{"formula": "niggliite (PtSn)", "xc": "PBE", "D_calc [g/cm3]": 12.47, "E_hull (compound itself excluded from the hull) [meV per atom]": -91, "cohesive energy (E_coh) [eV per atom]": 4.92, "total density of states (TDOS) at EF [per eV per atom]": 0.38, "measured": "density 13.18 g/cm³ (niggliite, nickeline group)"}
{"formula": "MoCl2F", "sg": "C2/m, no. 12", "xc": "r2SCAN+rVV10", "D_calc [g/cm3]": 3.85, "E_hull (compound itself excluded from the hull) [meV per atom]": 49, "cohesive energy (E_coh) [eV per atom]": 4.04}
{"formula": "Th5Ge3B", "sg": "P6_3/mcm, no. 193", "xc": "r²SCAN", "D_calc [g/cm3]": 10.10, "E_hull (compound itself excluded from the hull) [meV per atom]": 74, "cohesive energy (E_coh) [eV per atom]": 5.92, "total density of states (TDOS) at EF [per eV per atom]": 0.78}
{"formula": "Mo3S7I4", "sg": "R3, no. 146", "xc": "r²SCAN", "D_calc [g/cm3]": 4.01, "E_hull (compound itself excluded from the hull) [meV per atom]": 117, "cohesive energy (E_coh) [eV per atom]": 3.55}
{"formula": "Ni6P", "sg": "Cmcm", "xc": "PBE", "D_calc [g/cm3]": 8.27, "E_hull (compound itself excluded from the hull) [meV per atom]": 41, "cohesive energy (E_coh) [eV per atom]": 4.79, "total density of states (TDOS) at EF [per eV per atom]": 0.96}
{"formula": "MgGa2SiN4", "sg": "Cmc2_1, no. 36", "xc": "PBE", "D_calc [g/cm3]": 4.56, "E_hull (compound itself excluded from the hull) [meV per atom]": 43, "cohesive energy (E_coh) [eV per atom]": 4.81}
{"formula": "KNdPdO3", "sg": "C2/m, no. 12", "xc": "PBE", "D_calc [g/cm3]": 5.78, "E_hull (compound itself excluded from the hull) [meV per atom]": 14}
{"formula": "MoPt3", "sg": "Pm-3m", "xc": "PBE", "D_calc [g/cm3]": 18.05, "E_hull (compound itself excluded from the hull) [meV per atom]": 174, "cohesive energy (E_coh) [eV per atom]": 5.87, "total density of states (TDOS) at EF [per eV per atom]": 0.83}
{"formula": "CrTiO3", "sg": "R32, no. 155", "xc": "r2SCAN+rVV10", "D_calc [g/cm3]": 4.94, "E_hull (compound itself excluded from the hull) [meV per atom]": 39, "cohesive energy (E_coh) [eV per atom]": 6.27, "total density of states (TDOS) at EF [per eV per atom]": 0.22}
{"formula": "Mn7PoO12", "sg": "Pmm2, no. 25", "xc": "r²SCAN", "D_calc [g/cm3]": 6.15, "E_hull (compound itself excluded from the hull) [meV per atom]": 78, "cohesive energy (E_coh) [eV per atom]": 4.81, "total density of states (TDOS) at EF [per eV per atom]": 0.13}
{"formula": "K2CoBr4", "sg": "P2_1/m, no. 11", "xc": "r2SCAN+U", "D_calc [g/cm3]": 3.22, "E_hull (compound itself excluded from the hull) [meV per atom]": -17}
{"formula": "Ra2SrMoO6", "sg": "I4/m, no. 87", "xc": "r²SCAN", "D_calc [g/cm3]": 7.45, "cohesive energy (E_coh) [eV per atom]": 5.56}